Calculated properties

With HSE06 on r²SCAN geometries, we obtain for a Ga atom (bonded to 4 O at 1.85 to 1.87 Å) in non-crystalline In–Ga–Zn oxide with [In]:[Ga]:[Zn] = 1:1:2 (pristine, quenched model 7) (remark: such values missed their lab check; a learned potential made the glass) a quadrupole coupling C_Q of ⁷¹Ga of -6.6 MHz.